r2SCAN+rVV10 predicts that the Al2Pd5Y(116) surface (space group I4/mmm, no. 139) has a work function of 4.23 eV.
DFT-r2SCAN predicts that Mg2Ge2As3P (space group C2, no. 5) has a lattice thermal conductivity along a at 300 K by the Boltzmann equation in r2SCAN of 15.20 W/(m K), a lattice thermal conductivity along b at 300 K by the Boltzmann equation in r2SCAN of 13.91 W/(m K), a lattice thermal conductivity along c at 300 K by the Boltzmann equation in r2SCAN of 13.59 W/(m K), a free path beyond which half of the heat is carried at 300 K by the Boltzmann equation in r2SCAN of 175.6 nm, a mean lattice thermal conductivity with one isotope of each element at 300 K by the Boltzmann equation in r2SCAN of 14.59 W/(m K) and a share of the heat-carrying phonons' scattering that is by four-phonon collisions at 300 K by the Boltzmann equation in r2SCAN of 7.5 %.
r2SCAN+rVV10 gives n = 3 Ruddlesden-Popper Ti3Ca4O10 a density of 3.91 g/cm³, an energy above competing phases of 8 meV/atom and a cohesive energy of 6.54 eV/atom.
r2SCAN+rVV10 gives Sb4As2Se3 (space group C2/m, no. 12) a net moment of 0.00 μB/atom.
r2SCAN+DMFT at 1100 K with a fixed double counting predicts that L21 AlVCo2 (double counting: fixed, bands: r2scan, kelvin: 1100) has a resistivity's change with a tenth of the assumed scattering rate of 40 % and a paramagnet's electronic thermal conductivity at 1100 K by DMFT of 13.5 W/(m K).
r2SCAN, quasi-harmonic to first order predicts that Fe2P-type Pd2Ge has a mean linear thermal expansion at 300 K by r2SCAN of 14.18 10⁻⁶/K, a mean linear thermal expansion from 300 to 1000 K by r2SCAN of 14.6 10⁻⁶/K, a mean Grüneisen parameter at 300 K by r2SCAN of 2.60 and a thermal pressure coefficient at 300 K by r2SCAN of 6.87 MPa/K.
r2SCAN+rVV10 gives Ga2LaCa (space group Amm2, no. 38) an energy of formation of -0.62 eV/atom.
r2SCAN+U gives the (10-1) surface of Sr2MnMoO6 (space group P21/c) a surface energy of 1.06 J/m2.
DFT-r2SCAN gives TiMg6O8 (space group Fm-3m, no. 225) an electronic permittivity by r2SCAN of 3.31.
DFT-r2SCAN predicts that Cu2MgSi (space group Fm-3m, no. 225) has a density of 5.66 g/cm³, an energy above competing phases of 181 meV/atom, a cohesive energy of 3.56 eV/atom and a states at Fermi level of 0.18 per eV per atom.
r2SCAN, with independent particles gives YMg4Cu (space group Cmmm) a film's extinction coefficient k at 193 nm of 1.52 and a film's refractive index n at 193 nm of 0.51.
DFT-r2SCAN predicts that the (21-31) surface of Sc6OsO12 (space group R-3) has a surface energy of 1.01 J/m2.
a photodiode's simulation (drift-diffusion, with HSE06's gap and carriers and r2SCAN's spectrum) predicts that chalcopyrite magnesium germanium diarsenide (remark: for evenly absorbed light, since the calculation absorbs none) has a photodiode bandwidth of 78.20 GHz and a saturation current density of 27473.8 A/cm².
r2SCAN+rVV10 gives As2Te2Se (space group R-3m, no. 166) a volume of 26.7 Å³/atom.
DFT-r2SCAN predicts that Hf3Co8Ga (space group R3m) has a largest atomic moment of 1.48 μB, a magnetisation of 0.68 T, a size of the spin polarisation at Fermi level of 57 % and a lead of parallel spins over the best other order of 45 meV per magnetic atom.
DFT-HSE06 gives SnGaCa2N (space group P4/mmm, no. 123) a density of 4.54 g/cm³ and an energy above competing phases of 192 meV/atom.
G0W0@r2SCAN gives Ni6WV (space group P4/mmm, no. 123) (start: r²SCAN) a lifetime of electrons at 2 eV by G0W0 of 3.6 fs, an inelastic mean free path of electrons at 2 eV by G0W0 of 1.2 nm, a lifetime of holes at 2 eV by G0W0 of 4.1 fs, an inelastic mean free path of holes at 2 eV by G0W0 of 0.6 nm and an inelastic mean free path of electrons at 5 eV by G0W0 of 1.1 nm.
DFT-r2SCAN predicts that the chalcopyrite silver aluminum diselenide(101) surface has a surface energy of 0.41 J/m2.
DFT-HSE06 predicts that Sm5Pt2Te2 (space group Cmcm) (remark: 4f levels left out) has a computed band gap of 0.00 eV.
r2SCAN+rVV10 gives the (001) surface of KNdGeS4 (space group P21) (remark: 4f levels left out) an ionization energy of 4.52 eV.
the bands' velocities (r2SCAN, with PBEsol's spin-orbit correction) gives IrB3 (space group P63/mmc) a plasma energy in r2SCAN, with any correction for spin-orbit coupling of 6.63 eV.
r2SCAN+rVV10 predicts that AuSbTe (space group C2/c) has a volume of 27.2 Å³/atom.
Boltzmann equation in r2SCAN+U, with Li's mass set to 24.3 predicts that olivine MgLiAsO4 (temperature: 300, mass of: Li, mass: 24.3) has a share of the lattice thermal conductivity that is tunnelling between modes at 300 K by the Boltzmann equation in r2SCAN+U, with one element's mass changed of 22.02 %, a share of the heat-carrying phonons' scattering that is by four-phonon collisions at 300 K by the Boltzmann equation in r2SCAN+U, with one element's mass changed of 26.1 %, a free path beyond which half of the heat is carried at 300 K by the Boltzmann equation in r2SCAN+U, with one element's mass changed of 12.3 nm, a lattice thermal conductivity along a at 300 K by the Boltzmann equation in r2SCAN+U, with one element's mass changed of 1.81 W/(m K), a lattice thermal conductivity along b at 300 K by the Boltzmann equation in r2SCAN+U, with one element's mass changed of 2.81 W/(m K) and a lattice thermal conductivity along c at 300 K by the Boltzmann equation in r2SCAN+U, with one element's mass changed of 2.63 W/(m K).
DFT-r2SCAN gives the (11-1) surface of Mg2BN2Br (space group C2/c) a surface energy of 0.64 J/m2.